Crystal & Symmetry & System & Functional & Calculated energy gap [eV] & lab value \\
\hline
MgVAsO6 & Cm & - & vdW-DF & 2.15 & - \\
VTa3O10 & Pm, monoclinic & - & hybrid DFT (HSE06) & 2.25 & - \\
GeV3C3Sn & Pmm2, orthorhombic & - & DFT-PBEsol & 0.00 & - \\
GeSi2N4 & Pm, monoclinic & - & HSE06@PBE & 4.86 & - \\
Hf3BC2 & I4/mmm, tetragonal & under an applied pressure of 4 GPa & rev-vdW-DF2 & 0.00 & - \\
Nb2AsP3 & Cm & -2.25% uniaxial strain along [001] & DFT-PBEsol & 0.00 & - \\
ZrHfBa2O6 & P4/mmm, tetragonal & - & DFT-PBEsol & 3.28 & - \\
CaTiO3 & Amm2 & - & hybrid DFT (HSE06) & 3.87 & CaTiO3 (Pnma): band gap = 3.6 eV (approximate) \\